Simulation summary

[r2SCAN+rVV10] pristine Ru(0001), reaction Ru(chd)(CO)3 → C9H7O3Ru* + H* (by C-H scission; Ru(chd)(CO)3 = tricarbonyl(1,3-cyclohexadiene)ruthenium) at a full inhibitor layer of butanethiol (bound by BuSH → C4H9S* + ½ H2; 5.7 per nm²), less one molecule per cell,, in-plane cell area 1.57 nm² (remark: not checked against measurements; an unconfirmed saddle): transition-state energy (relative to the separated reactants) = 0.81 eV, activation barrier (from the adsorbed state) = 1.30 eV, shift of the transition-state energy by the inhibitor (inhibited less uninhibited surface, each at its best site) = 3.80 eV
[DFT (PBEsol)] anatase TiO2:Zr (2 Zr_Ti per 8 f.u.), disorder modeled by one quasirandom cell (P-1), optimized at zero stress, ideal anatase cell axes with b ≥ a, monodomain, 0 K, strain held constant (remark: the same calculation in r2SCAN+rVV10 missed its lab check): lowest principal static permittivity = 24.2, middle principal static permittivity = 54.1, highest principal static permittivity = 88.4
[RPBE on rescaled r2SCAN geometries] NiAl (space group Pm-3m, No. 221), free-standing 0.61 nm thick (110) film, slab of 3 atomic layers, ordered Cl adlayer (8.6 atoms/nm²) on the top surface, 300 K, transport along [1-10] (remark: not checked against measurements; the adsorbed atoms are so close that they probably repel and overlap): ballistic conductance per width = 4.94 G₀/nm, ballistic conductance per cross-sectional area = 0.620 ×10¹⁵ S/m², ratio to the bulk's ballistic conductance per area = 0.621, ratio to the bulk's conductivity (at the same constant relaxation time) = 0.377, ratio to the clean film's ballistic conductance (along the same crystal direction) = 0.704
[HISS] interstitial H near the interface of Al2O3 on As-terminated In0.5Ga0.5As(001), 1.6 Å inside In0.5Ga0.5As from interface 2 between its bottom As-terminated (001) surface and Al2O3, bound to 1 As in the +1 charge state and 1 As in the -1 state (remark: one site in one model; shallow levels aren't counted): stable charge with the Fermi level at the VBM of In0.5Ga0.5As = 1 e, stable charge with the Fermi level at the CBM of In0.5Ga0.5As = -1 e
[DFT (PBEsol)] ferroelectric orthorhombic (Pca2_1) HfO2 with 1.56% uncompensated oxygen vacancies (per O site), at zero stress, Hf32O63 supercell without domain walls, tensor axes: 1 long axis, 3 along P (P = 0 in fluorite) (remark: not checked against measurements): elastic constant C11 = 391 GPa, elastic constant C22 = 392 GPa, elastic constant C33 = 375 GPa, elastic constant C23 = 128 GPa, elastic constant C13 = 119 GPa, elastic constant C12 = 155 GPa
[ωB97M-V/SMD//B3LYP-D4 with no outer waters and a literature proton hydration energy] aqueous-phase deprotonation step [In(C2H6O7P2)(OH)(H2O)3] → [In(C2H5O7P2)(OH)(H2O)3]⁻ + H⁺, ligand, in any protonation state: 1-hydroxyethane-1,1-diphosphonate (remark: this method missed its lab check; the method's mean absolute error on like measurements is 4.1 log units): pKa at 25 °C = 0.5, standard Gibbs energy of reaction at 25 °C = 3.1 kJ/mol
[HSE06 on r2SCAN geometries] InGaZnO4 in a low-density amorphous state at 5.24 g/cm³, Ga atom (bonded to 4 O; 3.86 Å from the defect) at an O vacancy (charge 0; the missing O was bonded to 2 Ga and 1 Zn; nearest metals Ga at 1.5 Å, Ga at 1.6 Å, Zn at 1.9 Å, Zn at 3.1 Å and Ga at 3.7 Å) (remark: such values missed their lab check; a learned potential made the glass): quadrupole coupling C_Q of ⁷¹Ga = 22.8 MHz
[rev-vdW-DF2] Sn in place of one Co atom 4.1 Å below the Al/Co-terminated CoAl(110) surface: height of Sn above the clean surface's top atoms = -4.01 Å, displacement of Sn from the lattice site = 0.13 Å, distance from Sn to the nearest Al = 2.62 Å, distance from Sn to the nearest Co = 2.74 Å, Bader charge of Sn = -0.99 e, largest displacement of a host atom = 0.32 Å
[harmonic transition-state theory on r2SCAN+rVV10//rev-vdW-DF2] the reaction Ti(NH3)I2* → Ti(NH3)I* + I* on N/Ti-terminated TiN(100) (remark: the same calculation in rev-vdW-DF2 missed its lab check on barriers): log10 of the forward rate constant in s⁻¹ (200 °C) = 5.0, log10 of the forward rate constant in s⁻¹ (300 °C) = 6.5, log10 of the forward rate constant in s⁻¹ (400 °C) = 7.6
[ωB97M-V//r2SCAN+rVV10] non-crystalline SiO2 with 4.1 surface OH per nm², reaction O-SiH2(NEt2)* → O-SiH3* + EtN=CHMe (β-hydride elimination; following O-H* + SiH2(NEt2)2 → O-SiH2(NEt2)* + HNEt2; the grafted Si is bonded to one O of the surface), in-plane supercell area 1.45 nm² (remark: not checked against measurements; one patch of a glass that a learned potential made): reaction energy (to the separated products) = 2.22 eV, reaction energy (to the adsorbed products, before desorption) = 1.37 eV, desorption energy of the gaseous product = 0.85 eV
[B3LYP-D4/C-PCM] first transition state in the aqueous cleavage of the Si-N bond of Si(OH)3-NHSiH3 (a cluster model of silicon nitride) by HF2⁻ with NH4⁺, 3 further explicit waters, etchant at 1 mol/L, its parts already together, associative path; at this point: Si-F forms: Si-N distance (bond to the leaving group) = 1.711 Å, magnitude of the imaginary frequency = 121 cm-1, Si-F distance (forming bond) = 2.195 Å, angle between the forming bond and the bond to the leaving group = 81 degrees
[vdW-DF2] AlCl3 adsorbed at the bare (001) face of β-Mo2N, undissociated, 0.69 molecules/nm² (remark: the same calculation in r2SCAN+rVV10 missed its lab check; counts from the monomer, though the vapour can be largely dimers; the surface is metastable, as it has a lower form): adsorption energy (negative if bound) = -2.12 eV
[HSE06 ΔSCF on r2SCAN geometries] 4H-SiC (space group P63mc, No. 186), V_Si-B_C associate, 4H polytype, charge -3, on the Si site with 4 C at 1.88 to 1.89 Å and the C site with 4 Si at 1.88 to 1.90 Å, atom: B with 3 Si at 1.93 to 1.95 Å, part of the defect (remark: such values missed their lab check, which had only other elements): core-level B 1s binding-energy shift (relative to B on Si's site at charge -1) = -2.70 eV
[r2SCAN on r2SCAN+rVV10 geometries] bare InP(110), C atom (bonded to 2 H, O and C) of intact adsorbed EtOH, coverage 0.68 per nm²: Bader charge of C (ground state) = 0.40 e, Bader charge of C (with the core hole, counting its charge) = -0.60 e, adsorbate's gain of Bader electrons with the core hole (which overstates the charge transfer) = 0.17
[DFT (PBEsol)] anatase TiO2 with 1 Ba for Ti and 2 F for O in 16 formula units, lowest arrangement found, stress-free, space group P-4m2, the ideal anatase cell's axes a ≤ b, single domain at 0 K and fixed strain (remark: the same calculation in r2SCAN+rVV10 missed its lab check): permittivity between fields of ±1 MV/cm (along b) = 52.5, polarization induced by 1 MV/cm (along b) = 4.56 μC/cm², energy density stored at 1 MV/cm (along b) = 2.26 J/cm³
[r2SCAN+rVV10] clean (10-10) facet of AlN, etch step CH3F(g) → CH3 (on 1 N) + F (on 1 Al) (CH3F breaking its C-F bond), A_cell = 0.93 nm²: change in the cell's outward dipole (with the products adsorbed, from the surface before the step) = -0.17 e Å
[LAK + Boltzmann transport with a constant relaxation time] cubic NiAs2, r2SCAN-optimized geometry (remark: the same calculation in r2SCAN missed its lab check on Hall coefficients for a constant mean free path): ordinary weak-field Hall coefficient at 295 K (negative if electron-like) = 38.7 ×10⁻¹⁰ m³/C
[r2SCAN+rVV10//rev-vdW-DF2] Al(CH3)2Br* → Al(CH3)2* + Br* on Mo(321) (remark: this method puts whole depositions too far uphill): reaction energy (each species adsorbed separately) = -0.69 eV
[HSE06 on r2SCAN geometries] amorphous multicomponent oxide with In, Ga and Zn cations in a mole ratio of 1:3:2, Ga atom (neighbours O at 1.78, 1.80 and 1.86 Å; nearest metal Ga at 2.97 Å; 1.76 Å from the defect) at an O vacancy (charge +1; the missing O was bonded to 1 In and 3 Ga; nearest metals Ga at 1.6 Å, Ga at 1.8 Å, Ga at 2.3 Å, In at 2.4 Å and Ga at 3.2 Å) (remark: a learned potential made the glass; this form is never the stable one in HSE06): net s spin on the atom (in its PAW sphere) = 0.033 electrons, net p spin on the atom (in its PAW sphere) = 0.068 electrons, net d spin on the atom (in its PAW sphere) = 0.019 electrons
[HSE06 on r2SCAN+rVV10 geometries] Sc-substituted wurtzite AlN (20.8% cation-site substitution), cell and ions relaxed to zero stress, single Al38Sc10N48 SQS cell (remark: this method missed its lab check): calculated band gap (counting any defect levels) = 5.03 eV
[r2SCAN on r2SCAN+rVV10 geometries] hydroxylated alpha-phase Al2O3 (0001) with 15.3 × 10¹⁴ bridging OH groups per cm², Cl atom (in CH3AlCl; bonded to Al; accepting an H bond from O) of the adsorbed product of the step O-H* + AlMe2Cl → O-AlMeCl* + CH4, coverage = 0.73/nm2 (remark: the product may have lower forms): Bader charge of Cl (ground state) = -0.82 e, Bader charge of Cl (with the core hole, counting its charge) = 0.00 e, adsorbate's gain of Bader electrons with the core hole (which overstates the charge transfer) = 0.14
[PBE0-D3(BJ)] gaseous [In(CF3)3]2: dipole moment = 0.66 D, HOMO energy = -8.92 eV, calculated HOMO-LUMO gap = 6.58 eV, zero-point energy = 209.4 kJ/mol, standard entropy at 298 K = 846 J/(mol K), harmonic wavenumber of the strongest infrared band = 1163 cm-1
[r2SCAN+rVV10] MeOH adsorbed on hydroxylated monoclinic HfO2(-111), with 2.3 terminal OH and 2.3 bridging OH per nm², undissociated, 0.76 molecules/nm²: net Bader charge on the adsorbate = 0.01 e, vacuum level shift on adsorption = -0.34 eV
[ωB97M-V/SMD//B3LYP-D4 with 12 explicit outer waters] aqueous [ZrF3(OH)2(H2O)]⁻, octahedral, singlet: total intrinsic atomic orbital charge on the outer waters = -0.14 e
[PBEsol on rescaled r2SCAN geometries] Cu (space group Fm-3m), interstitial S, most stable site, S next to 6 Cu, S taken from S2 gas (remark: not checked against measurements): solution energy (without zero-point energy) = 1.90 eV, solution energy (with zero-point energy from r2SCAN) = 1.94 eV
[one-shot HSE06 on r2SCAN+rVV10 orbitals and geometries] free-standing (100) slab of monoclinic (P21/c) Hf0.5Zr0.5O2 with 6 cation layers, hafnium and zirconium occupying alternate planes, 2 HCl added to each face of the 27 Å² cell (remark: not checked against measurements; sensitive to the arrangement of H; the k-mesh can miss a band edge): ionisation energy (mean of both faces) = 8.61 eV, electron affinity (mean of both faces) = 3.78 eV, calculated band gap (counting any surface states) = 4.83 eV
[PBEsol on rescaled r2SCAN geometries] excess hydrogen atom in a-Ru50Ta50, one simulation box, energy maximum along the lowest-barrier percolating route, surrounded by Ta at 1.83, 1.85 and 1.88 Å, before zero-point correction (remark: the same calculation in r2SCAN missed its lab check on diffusion barriers; for H in metallic glasses such barriers are mostly above the measured ones; a learned potential made the glass): activation energy of permeation (per atom, from H2 gas) = 0.17 eV, activation energy of diffusion = 0.61 eV
[LAK + Boltzmann transport with a constant mean free path] ZrCo6Ge6 (space group P6/mmm, No. 191), r2SCAN-optimized geometry (remark: the same calculation in r2SCAN missed its lab check; so anisotropic that a polycrystal's value can lie far from the mean): ordinary weak-field Hall coefficient at 295 K (negative if electron-like) (field along a) = 0.720 ×10⁻¹⁰ m³/C, ordinary weak-field Hall coefficient at 295 K (negative if electron-like) (field along c) = 5.16 ×10⁻¹⁰ m³/C, ordinary weak-field Hall coefficient at 295 K (negative if electron-like) (averaged over directions) = 2.20 ×10⁻¹⁰ m³/C
[PBE0-D3(BJ)//ωB97X-D3(BJ)] gas-phase ion-pair formation e⁻ + AlCl2(OMe) → AlCl(OMe)⁺ + Cl⁻ + e⁻ (remark: not checked against measurements): thermochemical threshold energy at 0 K = 8.81 eV
[HSE06 ΔSCF on r2SCAN+rVV10 geometries] Si(100)-(2×1), with one NH2 and one H on each dimer, and every NH2 on the same side of the row, O atom (in H2O, which has no bond to the surface; bonded to 2 H; accepting an H bond from N, donating an H bond to N) of reacted H2O2 (split into H2O (with no bond to the surface) and O (on Si)), coverage 0.85 per nm² (remark: other products may be lower): core-level O 1s binding energy (from the vacuum level of the adsorbate-free surface, calibrated to one measured line) = 536.50 eV
[PBE0-D3(BJ)//ωB97X-D3(BJ)] H-atom loss on electron ionization of gaseous SnH2F2 (products: SnHF2⁺ + H + 2 e⁻) (remark: not checked against measurements): thermochemical threshold energy at 0 K = 11.92 eV
[r2SCAN+rVV10] one Al atom on free-standing pristine monolayer h-BN, at the transition state for passing through: distance from the sheet's mid-plane = 1.44 Å, Bader charge of Al = 1.87 e, Hirshfeld moment of Al = 0.42 μB, net spin moment = 1 μB, shortest Al-N distance = 1.90 Å, shortest Al-B distance = 2.08 Å